Task: estimate the PBEsol on rescaled r2SCAN geometries result for a suspended 0.44 nm diameter [100]-oriented nanowire of cubic tantalum monocarbide in Fm-3m (6-atom Ta3C3 repeat unit) (remark: not checked against measurements).
Answer: formation energy per atom relative to the parent bulk crystal at 0 K 2.178 eV per atom and excess energy per unit nominal surface area at 0 K 3.46 J/m²

Q: What does r2SCAN give for the S-doped (10-13)[1-210] symmetric tilt GB in hcp Ru (Ru-site substitution at the loosest site, GB area per solute 0.67 nm²) (remark: this method missed its lab check)?
A: The E_seg vs. substitutional solute in bulk Ru (E_seg < 0: segregation favored) is -0.52 eV.

Q: What does ωB97M-V/C-PCM//B3LYP-D4 give for the splitting of MoO2(OH)-OMoO2OH (model cluster for MoO3) at its Mo–O bond by aqueous HF with two etchant molecules taking part (extra explicit H2O: 3, etchant: 1 mol/L, preassociated, pathway: metal binds incoming ligand first) (remark: this method missed its lab check; includes the metal's uptake of water; the metal may hold too few waters; forms with a further bridge, which can be much lower, were left out)?
A: The ΔGPC relative to isolated reactants (T = 25 °C) is -47.0 kJ/mol.

Q: What does r2SCAN give for Ga_As-Li_i in gallium(III) arsenide (charge 0, Cs but nearly C3v symmetry, local vibrational mode: the highest of 4, mainly a stretch of Ga-Li)?
A: The fractional contribution of the defect's lithium atom to the kinetic energy of the mode is 0.86, the mode KE fraction on one Ga (2.49 Å from defect Li) is 0.09 and the displacement angle θ relative to ⟨111⟩ (defect Li) is 6 deg.